ScSnTe (P4/nmm) (-1% biaxial strain in the (001) plane) was studied in DFT (PBEsol), where its lattice constant a equals 4.011 Å, its lattice constant c equals 8.896 Å, its density equals 6.758 g/cm³, its mean distance to the nearest neighbour equals 2.928 Å, its shortest distance from Te to its first shell of neighbours equals 2.974 Å and its longest distance from Te to its first shell of neighbours equals 3.087 Å.